Compound  Symmetry  Functional  Remark  Alloy formation enthalpy from the R-3 parent compounds MgSnO3 and MgGeO3 [meV atom⁻¹]
Mg2SnGeO6  R3  HSEsol  doubtful: it includes the strain energy of another functional's geometry  12.03